Simulation summary

## Ta at the W Σ3 (111) symmetric tilt GB with [1-10] tilt axis (bcc), solute at the most compressed W site of the GB, 1 atom per 0.70 nm²
r²SCAN results
remark: this method missed its lab check
segregation energy relative to a substitutional site in bulk W (negative = favorable segregation): 0.57 eV